DFT results

stannite-type Cu2ZnSnS4, (001) face; band alignment (HSE06, as a correction to r2SCAN+rVV10); HSE06 min(CBO, VBO) vs. GaAs: -0.38 eV; VBO for holes coming from GaAs (HSE06, most stable face): 0.11 eV; ΔE_c relative to GaAs (HSE06, most stable surface): -0.38 eV
Ca2ZnS3 [Cc], (010) face; band alignment (HSE06, as a correction to r2SCAN+rVV10); HSE06 min(CBO, VBO) vs. GaAs: 0.76 eV; VBO for holes coming from GaAs (HSE06, most stable face): 0.76 eV; ΔE_c relative to GaAs (HSE06, most stable surface): 1.35 eV
Hg(SCN)2 [C2/m], (001) face; band alignment (HSE06, as a correction to r2SCAN+rVV10); HSE06 min(CBO, VBO) vs. GaAs: 0.42 eV; VBO for holes coming from GaAs (HSE06, most stable face): 1.48 eV; ΔE_c relative to GaAs (HSE06, most stable surface): 0.42 eV
NaTbSe2 [R-3m], (10-14) face; band alignment (HSE06, as a correction to r2SCAN+rVV10) (remark: about 1.8 eV less on a face of like energy; 4f levels left out); HSE06 min(CBO, VBO) vs. GaAs: 0.21 eV; VBO for holes coming from GaAs (HSE06, most stable face): 0.21 eV
zinc-blende ZnSe [F-43m], (110) surface; band alignment (HSE06, as a correction to r2SCAN+rVV10); HSE06 min(CBO, VBO) vs. GaAs: 0.02 eV; VBO for holes coming from GaAs (HSE06, most stable face): 1.00 eV; ΔE_c relative to GaAs (HSE06, most stable surface): 0.02 eV
zinc-blende ZnS, (110) face; band alignment (HSE06, as a correction to r2SCAN+rVV10); HSE06 min(CBO, VBO) vs. GaAs: 0.50 eV; VBO for holes coming from GaAs (HSE06, most stable face): 1.47 eV; ΔE_c relative to GaAs (HSE06, most stable surface): 0.50 eV
Tl2PbMo2O8 [R-3m], (0001) surface; band alignment (HSE06, as a correction to r2SCAN+rVV10) (remark: the crystal distorts in a learned potential); HSE06 min(CBO, VBO) vs. GaAs: 0.73 eV; VBO for holes coming from GaAs (HSE06, most stable face): 0.73 eV; ΔE_c relative to GaAs (HSE06, most stable surface): 2.00 eV